Computed values

Compound	Space group	System	Theory	Result	experimental value
KNa₂O₄Sb	#121	-	r²SCAN	calculated direct band gap 3.385 eV	-
Sr2Bi2O7	Imma	-1% biaxial strain in the (010) plane	M08-SO	calculated direct band gap 4.397 eV	-
GeO₂	#33	-	HSEsol	calculated direct band gap 5.650 eV	GeO2 (rutile, P42/mnm): band gap = 4.6 eV
O₅SW₂	#99	+1.5% (110) biaxial strain, out-of-plane dimension fixed	HSE	calculated direct band gap 1.841 eV; E_strain 4.657 meV/atom; mean in-plane stress σ_∥ (positive = tensile) 2.524 GPa	-
Hg₂Mg₂S₃Se	#25	-	GW (G0W0 from r2SCAN)	calculated direct band gap 1.948 eV	-
S₃SnSr	#167	at the lattice parameters of BaSnS₃	r2SCANh+SOC	calculated direct band gap 0.992 eV	-
stannite Cu2ZnSiTe4	I-42m	-1.2% biaxial strain in the (100) plane	HSE	calculated direct band gap 1.125 eV	unstrained Cu2ZnSiTe4 (stannite, I-42m): band gap = 1.47 eV (300 K, direct)
Mo₃S₂SeTe₃	#8	pressure: 6 GPa	r2SCAN+D3(BJ)	calculated direct band gap 0.969 eV	-
AlAs₃Ga₄Sb₂	#160	-	B3LYP	calculated direct band gap 0.430 eV	-
Al₃In₂P₄Sb	#160	biaxial ε_∥ = +1%, (112̄0) plane	DFT-LDA	calculated direct band gap 0.478 eV	-
La₂O₂Se	#139	biaxial ε_∥ = -0.5%, (001) plane	HSE	calculated direct band gap 3.604 eV	-
HgMg₂Se₄Zn	#115	-	DD-RSH-CAM	calculated direct band gap 2.539 eV	-
thortveitite (O₇Sc₂Si₂)	-	-	DD-r2SCANH	calculated direct band gap 8.264 eV	-
In₂SSc₂Se₅	#8	at the lattice parameters of Y₂In₂Se₅S	r2SCAN0	calculated direct band gap 2.019 eV	-
O₃SnTi	#11	biaxial ε_∥ = +2.4%, (010) plane	HSE	calculated direct band gap 3.319 eV	-
InLiMgO₃	#44	-	HSE	calculated direct band gap 4.507 eV	-